Calculated properties

When an Au atom occupying a Ge lattice site (AuGe) in zinc-blende GeSi is calculated with r²SCAN, the unpaired electrons (charge 0) is 1, the unpaired electrons (charge -1) is 0.0, the unpaired electrons (charge -2) is 1, the local moment on the Au atom (charge 0, in its PAW sphere) is 0.14 μB and the local moment on the Au atom (charge -2, in its PAW sphere) is 0.13 μB.